Simulation summary

r2SCAN run on Pd2ZnIn (space group P4/mmm, #123), Si at the In position (Si_In), 1 out of 8 finished: substitution energy E_sub = 0.58 eV
HSE06 run on Sr3Ag9In2 (space group C2/m), Ba substituting for Sr (18-fold site), 1 in 6 finished: substitution energy E_sub = -0.16 eV
r2SCAN+D3(BJ) run on 2H-niobium(IV) selenide, Mg at the Nb position (Mg_Nb), 1 out of 8 finished: substitution energy E_sub = 1.73 eV
LDA run on Rb3KAg2P2 (space group Pm, #6), Hg at the Ag position (Hg_Ag), 1 out of 8 (remark: doubtful: it includes the strain energy of another functional's geometry) finished: substitution energy E_sub = 0.54 eV
PBEsol run on MgZrSb2 (space group P-3m1, #164), Cu at the Mg position (Cu_Mg), 1 out of 9 finished: substitution energy E_sub = 1.14 eV
r2SCAN+SOC run on Ru2NiAg (space group Cmmm, #65), In at the Ru position (In_Ru), 1 out of 18 (remark: doubtful: it includes the strain energy of another functional's geometry) finished: substitution energy E_sub = -1.30 eV
HSE06 run on FeCu2Al4 (space group I4/mmm), Ga substituting for Al, 1 in 20 finished: substitution energy E_sub = 0.27 eV
r2SCAN run on MgCrO3 (space group R-3, #148), Bi at the Cr position (Bi_Cr), 1 out of 8 finished: substitution energy E_sub = 3.32 eV
r2SCAN+rVV10 run on Ba2Zn4AlSn3 (space group C222), Cu substituting for Zn (site 2 of 3), 1 in 12 (remark: doubtful: it includes the strain energy of another functional's geometry) finished: substitution energy E_sub = 0.34 eV
PBEsol run on Ru2B3 (space group P6_3/mmc, #194), Pd at the Ru position (Pd_Ru), 1 out of 16 finished: substitution energy E_sub = 1.93 eV
r2SCAN run on pyrite-type GeN2, O at the N position (O_N), 1 out of 16 finished: substitution energy E_sub = -0.84 eV
r2SCAN run on CdSiP2 (space group I-42d), Gd substituting for Cd, 1 in 8 finished: substitution energy E_sub = -0.38 eV
MACE-MPA-0 (machine-learned potential) run on ZnCrAlS4 (space group Imma), Ga substituting for Al, 1 in 4 finished: substitution energy E_sub = 1.41 eV
LDA run on Rb2Na2ThO4 (space group C2/m), Pb substituting for Na, 1 in 6 (remark: doubtful: it includes the strain energy of another functional's geometry) finished: substitution energy E_sub = 1.59 eV
PET-OMAD-S (machine-learned potential) run on Ca2PdAl3 (space group P6_3/mmc, #194), Na at the Ca position (Na_Ca), 1 out of 12 finished: substitution energy E_sub = 1.04 eV
MACE-MPA-0 (machine-learned potential) run on Nb2Tl5S4Br9 (space group C2/m, #12), In at the Tl position (In_Tl) (6-fold site), 1 out of 10 finished: substitution energy E_sub = 0.37 eV